DFT results

Mg3Si4O10(O2) in Cc, (001) surface by r2SCAN+rVV10 → surface energy γ 0.12 J/m^2
Ti5Fe2Ru8Sn2Si3 in C2/m, (42-1) surface, no spin by r2SCAN+rVV10 → surface energy γ 2.76 J/m^2
strontium tin telluride (Sr3SnTe4) in R-3m by HSE06 hybrid DFT → theoretical minimum vertical gap between the valence and conduction bands 1.96 eV, crystallographic density D_x 5.09 g/cc, E_hull (compound itself excluded from the hull) 29 meV atom⁻¹
sodium bismuth oxide (NaBiO3) in R-3c by HSE06 hybrid DFT → enthalpy of formation -1.09 eV/atom
α-Pt2Si, (101) facet by RPBE → adsorption energy of atomic carbon at the GGA-RPBE level 4.25 eV, CH3 adsorption energy (RPBE) 0.84 eV, ΔE(*C) − ΔE(*CH3) (GGA-RPBE) 3.41 eV
calcium magnesium telluride (CaMg2Te3) in P63/mmc by HSE06 hybrid DFT → HSE06 hole complexity factor 1.2, HSE06 hole effective mass along the lightest direction 0.41 m₀, HSE06-calculated hole mass m_h along the highest-mass direction 0.98 m₀, HSE06 minimum direct VB1–VB2 splitting near the VBM 0.00 eV, assured hole Fermi surface complexity factor (HSE06) 1.2, assured hole density-of-states effective mass (HSE06) 0.77 m₀
Nb4KO4N in P4/mmm by r2SCAN meta-GGA (remark: the magnetic order is undecided) → total magnetic moment per atom 0.02 μB/atom
lithium iron oxide (LiFeO2) in Pna21 by HSE06 hybrid DFT → largest atomic magnetic moment 3.75 μB, μ_0M_s 0.00 T, energy gain of the FM state over the most stable alternative spin configuration -252.8 meV per magnetic atom [measured: LiFeO2 (tetragonal, I41/amd): ordered moment = 4.5 μB (for Fe, 77 K)]